First-principles data

Hf1 S6 Sn1 Ti1 in P3m1, No. 156, neutral vacant Hf site (VHf), 36-atom supercell
functional: OFR2
remark: doubtful: the moment doesn't fit the electron count, so bands are partly filled on this k-mesh
total magnetic moment per cell: 0.698 Bohr magnetons
maximum spin magnetic moment on a single atom: 0.180 Bohr magnetons

Hf1 O10 V2 W1 in P4, No. 75, neutral vacant O site (Va_O) (next to 1 V), 28-atom supercell
functional: PBEsol+SOC
total magnetic moment per cell: 1.99 Bohr magnetons
maximum spin magnetic moment on a single atom: 0.754 Bohr magnetons
largest orbital moment magnitude on any atom: 0.062 Bohr magnetons

Cl4 Mn1 Rb2 in I4/mmm, No. 139, substitutional O on the Cl site (OCl) (next to 1 Mn), site fraction 1/16
functional: r²SCAN+rVV10
total magnetic moment per cell: 1 Bohr magnetons
maximum spin magnetic moment on a single atom: 4.524 Bohr magnetons

columbite TiO₂, substitutional Mn on the Ti site (MnTi), site fraction 1/8
functional: r²SCAN+rVV10
total magnetic moment per cell: 3 Bohr magnetons
maximum spin magnetic moment on a single atom: 2.602 Bohr magnetons

Mg2C3 in Pnnm, Re substituting for Mg, 6.25% Re
functional: DFT (LDA)
remark: doubtful
total magnetic moment per cell: 0.098 Bohr magnetons
maximum spin magnetic moment on a single atom: 0.044 Bohr magnetons

In7GaTe3Se5 in P3m1, As substituting for Se (site 2 of 5), 1 in 15
functional: HSE06+D3(BJ)
remark: doubtful
total magnetic moment per cell: 0.500 Bohr magnetons
maximum spin magnetic moment on a single atom: 0.130 Bohr magnetons

Bi2 In1 O6 Sc1 in R3, No. 146, substitutional Pb on the Bi site (PbBi) (site 2 of 2), site fraction 1/8
functional: DFT-r2SCAN
total magnetic moment per cell: 1 Bohr magnetons
maximum spin magnetic moment on a single atom: 0.175 Bohr magnetons

Ag2 Ge1 Hg1 S2 Se2 in C2, No. 5, substitutional Al on the Hg site (AlHg), site fraction 1/4
functional: r²SCAN+rVV10
remark: doubtful
total magnetic moment per cell: 0.232 Bohr magnetons
maximum spin magnetic moment on a single atom: 0.021 Bohr magnetons